{"compound": "elpasolite Cs2LiLaI6", "method": "r2SCAN meta-GGA", "formation energy [eV per atom]": -1.9}